1. InGa2Al3P6 (Cm): PET-OMat-S (machine-learned potential) longitudinal sound speed in the polycrystalline material 6.353 km/s, aggregate shear-wave velocity V_S 3.638 km/s, Debye temperature from elastic constants 431.5 K
2. CdMg2HgSTe3 (Pmm2, orthorhombic): DFT (PBE) longitudinal sound speed in the polycrystalline material 3.327 km/s, aggregate shear-wave velocity V_S 1.658 km/s, Debye temperature from elastic constants 173.5 K
3. InGa3SbP3 (R3m, rhombohedral): DFT (PBE) longitudinal sound speed in the polycrystalline material 4.897 km/s, aggregate shear-wave velocity V_S 2.835 km/s, Debye temperature from elastic constants 323.3 K
4. HfCoSi (F-43m, cubic): PET-OMat-S (machine-learned potential) longitudinal sound speed in the polycrystalline material 4.904 km/s, aggregate shear-wave velocity V_S 2.485 km/s, Debye temperature from elastic constants 328.3 K